Simulation summary

- Hf2TiCrN4 [P2/m]: MACE-MPA-0 (machine-learned potential) shear modulus (Hill average) 102.3 GPa, Young's modulus (Hill average) 264.6 GPa, Poisson's ratio (Hill average) 0.293, longitudinal speed of sound in a polycrystal 5.852 km/s, transverse speed of sound in a polycrystal 3.164 km/s, elastic Debye temperature 481.4 K
- ScInO3 [R32]: RPBE shear modulus (Hill average) 62.53 GPa, Young's modulus (Hill average) 164.3 GPa, elastic constant C11 254.6 GPa, elastic constant C12 127.4 GPa, elastic constant C13 93.04 GPa
- TaSi4C5 [R3m]: PET-OMat-S (machine-learned potential) shear modulus (Hill average) 118.4 GPa, Young's modulus (Hill average) 297.1 GPa, elastic constant C11 412.5 GPa, elastic constant C12 104.2 GPa, elastic constant C13 78.61 GPa, elastic constant C33 466.1 GPa
- CsAu3SbCl [P3m1]: PET-MAD-S 1.6+D3(BJ) (machine-learned potential) (remark: doubtful: it relaxed to a cell whose proportions differ from the given one's by over 8%) shear modulus (Hill average) 4.91 GPa, Young's modulus (Hill average) 13.63 GPa, elastic constant C11 32.59 GPa, elastic constant C12 21.41 GPa, elastic constant C13 14.03 GPa, elastic constant C33 23.20 GPa